First-principles data

Formula; Symmetry; System; Method; Remark; Result
H on O's site in a stack of orthorhombic Hf0.5Zr0.5O2 between TiN(111) electrodes; -; 0.9 Å from the electrode's outer plane at interface 1, at a site bonded to 3 Ti + 1 Zr, 6.3×10¹³ per cm²; r2SCAN meta-GGA; "one site in one model; far spins add noise; not checked against measurements"; formation energy with the electron reservoir at the electrode Fermi level and H2 and O2 molecules as the atomic reservoirs 4.99 eV
the aqueous cleavage of the Ge-Ge bond of Ge(GeH3)2(OH)-GeH3 (a cluster model of germanium) by water; -; 3 further explicit waters, in pure water, direct path with no adduct; PBE0-D3(BJ)/SMD//B3LYP-D4; "this method missed its lab check; no saddle was found, so a constrained structure stands in for it"; Gibbs energy at 25 °C of transition state 1 (Ge–O formation with Ge–Ge scission) with respect to the infinitely separated reactants 145.5 kJ mol⁻¹
planar-constrained hexagonal h-AlN with 25% of the cations replaced by Mg and 12.5% by Ta; -; stress-free, Al30Mg12Ta6N48 SQS supercell, one configuration; r2SCAN+rVV10; -; "average Bader charge of Al 2.52 e; average Bader charge of Ta 2.55 e; average Bader charge of Mg 1.71 e; average Bader charge of N -2.32 e"
protolysis reaction PtCl2(CO)2(g) + HN(CH3)2(g) → Pt(N(CH3)2)Cl(CO)2(g) + HCl(g); -; -; ωB97M-V//ωB97X-D3(BJ); this method missed its lab check on transition metals' reaction enthalpies; "enthalpy change of the reaction at 298 K 81.2 kJ mol⁻¹; reaction Gibbs energy ΔrG at 100 °C and 1 bar 91.2 kJ mol⁻¹; reaction Gibbs energy ΔrG at 200 °C and 1 bar 94.1 kJ mol⁻¹; reaction Gibbs energy ΔrG at 300 °C and 1 bar 96.8 kJ mol⁻¹; reaction Gibbs energy ΔrG at 400 °C and 1 bar 99.5 kJ mol⁻¹"
IGZO; P2/m, No. 10; Se at the O position, Ga and Zn ordered in rows, charge +1, spin 1/2, on the O site with 2 Ga and 2 Zn at a mean 2.03 Å, about Cs symmetry, nucleus: O with 1 Ga at 1.86 Å and 2 Zn at 1.97 to 1.99 Å, 2.83 Å from the atom with the most spin, mean of 2 alike; HSE06 hybrid DFT; this charge is never the stable one; "isotropic ¹⁷O HFCC -37.3 MHz; anisotropic ¹⁷O hyperfine coupling constant b (A∥ = a + 2b) -15.4 MHz; eQV_zz/h at the ¹⁷O nucleus 4.07 MHz; η 0.57; Voronoi spin population of the atom 0.092 electrons; s contribution to the site's PAW-sphere spin magnetisation 0.005 electrons"
HfO2 (Pca2₁) doped with Si at 3.12% of the cation sublattice; -; zero stress, single Hf31SiO64 SQS, lowest-energy unconstrained switching path found, 32 f.u. reversed; DFT (PBEsol); not checked against measurements; barrier height for polarization switching 34.4 meV per formula unit
aniline adsorbed on bare monoclinic HfO2(-111); -; molecular adsorption, coverage 0.76 nm⁻²; RPBE-D3//r2SCAN+rVV10; -; ΔE_ads (negative means binding) -1.53 eV
the reaction CH3C(CH2)N* → CH3C(CH)N* + H* on Co/Si-terminated CoSi(100); -; -; harmonic transition-state theory on rev-vdW-DF2; this method missed its lab check on barriers; "lg(k_fwd/s⁻¹) at 200 °C 7.5; lg(k_fwd/s⁻¹) at 300 °C 8.5; lg(k_fwd/s⁻¹) at 400 °C 9.2; log10 of the site-normalized backward rate constant in s⁻¹ at unit coverages, 300 °C 9.2"
TiO2 (rutile); -; C2/m film in (111) orientation, strained toward RhO2 by 50% of the lattice mismatch, ideal rutile axes labeled so that a ≤ b, one domain, fixed lattice vectors, T = 0 K; DFT-LDA; "the same calculation in r2SCAN+rVV10 missed its lab check; its symmetry isn't settled; undoped rutile TiO2 comes out much too soft"; "cross-plane relative permittivity εr from the D–E chord between ±1 MV/cm 244; through-thickness polarization induced by a 1 MV/cm field 21.49 μC cm⁻²; volumetric energy storage density (ESD) at 1 MV/cm applied across the film thickness 8.94 J/cm³"
reaction La(NH2)(g) + e⁻ → La(g) + NH2⁺(g) + 2e⁻; -; -; PBE0-D3(BJ)//ωB97X-D3(BJ); "not checked against measurements; an atom's spin-orbit lowering may be too small"; thermochemical reaction threshold ΔE(0 K) 15.03 eV
brookite TiO2 with 2 Pb for Ti and 2 O vacancies in 8 formula units; -; energetically preferred among sampled configurations, mechanically free, P21 structure; r2SCAN+rVV10; "not checked against measurements; the brookite cell is probably only metastable; the brookite cell is partly reconstructed; the brookite cell's phonons weren't tested"; "mean distance between lead and its coordinating neighbours 2.396 Å; effective co-ordination number of lead 4.3; mean distance between titanium and its coordinating neighbours 1.911 Å; effective co-ordination number of titanium 5"
amorphous phase of In-Ga-Zn-O with 2:3:1 cation stoichiometry; -; "O atom (bonded to 1 In, 1 Ga and 1 Zn; 3.51 Å from the defect) at an O vacancy (charge +2; the missing O was bonded to 2 In, 1 Ga and 1 Zn; nearest metals Ga at 1.7 Å, Zn at 2.1 Å, In at 2.4 Å, In at 2.5 Å and In at 3.5 Å)"; LAK on r2SCAN geometries; "such values missed their lab check; a learned potential made the glass; includes a lasting rearrangement of the glass"; nuclear quadrupole coupling constant C_Q of ¹⁷O 4.46 MHz
anatase titania; I41/amd, No. 141; Ti monovacancy, charge -1, spin 1/2, about Cs symmetry, nucleus: Ti with 6 O at 1.85 to 2.04 Å, 2.04 Å from the atom with the most spin; HSE06 hybrid DFT; "this charge is never the stable one; the state is in doubt"; "principal value of A(⁴⁷Ti) with the smallest magnitude 2.41 MHz; ⁴⁷Ti principal hyperfine coupling constant (intermediate in magnitude) 2.50 MHz; principal value of A(⁴⁷Ti) with the largest magnitude 3.76 MHz; core contribution to A_iso(⁴⁷Ti) -1.00 MHz"
amorphous InGaO_x (In/Ga = 3/1); -; O atom (neighbours Ga at 1.81 Å (which has 4 O), Ga at 1.99 Å (5 O), In at 2.10 Å (6 O)), pristine structure from quench run 2; r2SCAN ΔSCF; "not checked against measurements; a learned potential made the glass"; O 1s binding energy relative to the average for oxygen in the defect-free film 0.19 eV
reaction MoCl5(OH)(g) → MoCl5(g) + OH(g); -; -; r2SCAN-D4//ωB97X-D3(BJ); not checked against measurements; bond cleavage energy at 0 K 2.22 eV
aluminum nitride; -; Al monovacancy, overall spin moment 2 μB when the defect charge is -1, 1 μB when it is -2; HISS; such barriers missed their lab check, and real ones can be far lower; "non-radiative electron-capture barrier by Marcus theory, starting from charge state -1 2.26 eV; Marcus barrier for hole capture in charge state -2 1.15 eV"
Co native oxide surface model: wurtzite CoO(0001), 5.7 OH/nm², all bridging; -; "reaction Hacac → acac* + H* (by O-H scission; Hacac = acetylacetone (enol)), 1.40 nm² supercell"; r2SCAN+rVV10; the saddle may be that of another motion; "Bader charge of the reacting Co atom at the transition state 1.32 e; Bader charge of the reacting H atom at the transition state 0.60 e"
gas-phase dissociative ionization e⁻ + Te(NH2)(NEtMe) → Te(NEtMe) + NH2⁺ + 2 e⁻; -; -; r2SCAN-D4//ωB97X-D3(BJ); not checked against measurements; thermochemical reaction threshold ΔE(0 K) 13.08 eV
hydrolysis of the In–P bond in the InP cluster model InCl2(H2O)-PH2 by H2O in aqueous solution; -; 3 extra explicit H2O, pure water, hydrolysis reaction; ωB97M-V/SMD//B3LYP-D4; "this method missed its lab check; the change with temperature is unreliable; the metal has fewer neighbors than in many solids, so may react far more easily than its film; the metal may hold too few waters; ωB97M-V's barriers on metals are below measured ones"; "largest free energy barrier at 80 °C measured from the reactants or any preceding minimum 95.8 kJ mol⁻¹; per-bond log10 TST rate (rate in s⁻¹) in water alone at T = 80 °C -1.3; largest free energy barrier at 160 °C measured from the reactants or any preceding minimum 110.3 kJ mol⁻¹; per-bond log10 TST rate (rate in s⁻¹) in water alone at T = 160 °C -0.3"
the gas-phase reaction AlMe2(NHiPr) → AlMe2(NH2) + propene; -; -; transition-state theory on r2SCAN-D4//PBE0-D3(BJ); not checked against measurements; "decadic logarithm of k∞ in s⁻¹ at a temperature of 200 °C -19.2; decadic logarithm of k∞ in s⁻¹ at a temperature of 300 °C -13.5; decadic logarithm of k∞ in s⁻¹ at a temperature of 400 °C -9.5"
fivefold-coordinated site on GaF3(01-12); -; reaction Ga* + 3 F* + Si(CH3)3(OCH3)(g) → Ga vacancy + GaF2(OCH3)(g) + SiF(CH3)3(g) at a top Ga atom (originally bonded to 5 F), 2.01 nm² surface cell; ωB97M-V//r2SCAN+rVV10; r2SCAN+rVV10 missed its lab check on which materials etch; overall ΔE per removed atom 4.24 eV
amorphous InZnO_x (In/Zn = 1/3); -; "O atom (bonded to 1 In and 3 Zn; 3.32 Å from the defect) at an O vacancy holding one H (charge -1; as H on metal; the missing O was bonded to 3 In and 1 Zn; nearest metals In at 1.7 Å, Zn at 2.0 Å, Zn at 2.2 Å, Zn at 2.7 Å and Zn at 3.0 Å)"; LAK on r2SCAN geometries; "such values missed their lab check; a learned potential made the glass; it may ionize in a larger cell; metals trap two of the electrons, and in HSE06 such forms are almost never as stable as charge +1"; nuclear quadrupole coupling constant C_Q of ¹⁷O 2.86 MHz
e + SbBr2(NH2) → NH2 + SbBr2+ + 2e (dissociative ionization, gas phase); -; -; CCSD(T)//ωB97X-D3(BJ); not checked against measurements; thermochemical reaction threshold ΔE(0 K) 10.89 eV
gas-phase reaction Hf(nBu)(NMe2)3 → HfH(NMe2)3 + C4H8; -; C4H8: 1-butene; ωB97M-V//PBE0-D3(BJ); not checked against measurements; "reaction enthalpy ΔHr at T = 298 K 110.1 kJ mol⁻¹; G(products) − G(reactants) at 298 K and 1 bar 59 kJ mol⁻¹; G(products) − G(reactants) at 500 K and 1 bar 22 kJ mol⁻¹; G(products) − G(reactants) at 700 K and 1 bar -16 kJ mol⁻¹"
ordered Hf0.5Zr0.5O2; Pc, No. 7; Ti at the Hf position, ferroelectric orthorhombic phase with alternating (001) planes of Hf and Zr, q = -1, S = 1/2, near-C1 symmetry; r2SCAN on HSE06 geometries; -; "integrated spin density summed over all Hf sites 0.01 electrons; integrated spin density summed over all O sites 0.07 electrons; integrated spin density summed over all Ti sites 0.89 electrons; integrated spin density summed over all Zr sites 0.03 electrons"
gas-phase dissociative electron attachment e⁻ + GeCl3(OPh) → GeCl2(OPh) + Cl⁻; -; -; PBE0-D3(BJ)//ωB97X-D3(BJ); not checked against measurements; thermochemical reaction threshold ΔE(0 K) 0.26 eV
L12 scandium trialuminide; Pm-3m, No. 221; Al monovacancy; RPBE; not checked against measurements; "P_min, lowest principal value of the elastic dipole tensor Pij (P > 0 for expansion) -1.2 eV; median of the three elastic dipole tensor eigenvalues (positive when the crystal tends to expand) -1.2 eV; largest eigenvalue of the defect force-dipole tensor (positive when the defect expands the lattice) 0.5 eV"
MeCHO adsorbed on bare TiN(100); -; coverage 0.86 per nm², intact; rev-vdW-DF2; -; shortest bond length between an O atom of the adsorbate and an Ti atom of the surface 1.84 Å
amorphous InGaO_x (In/Ga = 1/5); -; "Ga atom (with a share of the trapped electrons; neighbours O at 1.91, 1.92 and 1.93 Å; nearest metal Ga at 2.46 Å; 1.52 Å from the defect) at an O vacancy (charge 0; the missing O was bonded to 3 Ga; nearest metals Ga at 1.5 Å, Ga at 1.6 Å, Ga at 2.2 Å, Ga at 3.5 Å and Ga at 3.9 Å)"; HSE06 ΔSCF on r2SCAN geometries; "not checked against measurements; a learned potential made the glass"; Ga 2p binding energy relative to the average for gallium in the defect-free film -0.65 eV
O at the asymmetric 33.6° grain boundary (-2 -13 5)/(-3 -3 2) (Σ33) in bcc Mo; -; lowest-energy decoration found, 5.73 solute atoms per nm²; DFT (PBEsol); "not checked against measurements; a lower structure may exist"; average E_seg per solute atom with respect to the preferred site in bulk Mo, negative if bound -2.71 eV
molybdenum phosphide; P-6m2, No. 187; neutral P monovacancy, chemical-potential range limited by precipitation of the pure elements or by vacancies forming spontaneously, without other compounds as competing phases; optB86b-vdW on r2SCAN geometries; not checked against measurements; "defect formation energy (Mo-rich) 1.76 eV; defect formation energy (P-rich) 3.13 eV"
an O vacancy holding one H in amorphous In2O3; -; mean over 3 sites with 4 In around the site; HSE06 hybrid DFT; "a learned potential made the glass; not checked against measurements; leaves out levels buried in the valence band; some of its traps are shallow in r2SCAN, and may ionise in a larger cell"; position of the filled Kohn-Sham defect state relative to the CBM, q = -1 -0.39 eV